Task: estimate the r2SCAN result for La4Ni3PdZn2 [Cm].
Answer: formation energy -0.4 eV/atom

Task: estimate the OFR2 result for Sb3Te2Se2 [C2/m] (remark: doubtful: it includes the strain energy of another functional's geometry).
Answer: formation energy -0.1 eV/atom

Task: estimate the PET-OMAD-S (machine-learned potential) result for Ti3Rh6SnGe2 [Immm].
Answer: formation energy -0.8 eV/atom

Q: What does mBEEF give for HfTiNb2Ge2 [I4mm] (remark: doubtful: it includes the strain energy of another functional's geometry)?
A: The formation energy is -0.6 eV/atom.

Task: estimate the SevenNet-l3i5 (machine-learned potential) result for IrNiCu2 [P4mm].
Answer: formation energy 0.1 eV/atom

Q: What does r2SCAN+rVV10 give for La2RuNi3Si4 [P-4m2]?
A: The formation energy is -0.8 eV/atom.

Task: estimate the PBEsol result for TaVMo [Imma].
Answer: formation energy -0.1 eV/atom

Task: estimate the r2SCAN+rVV10 result for Sc2ZrAl6 [P6/mmm].
Answer: formation energy -0.5 eV/atom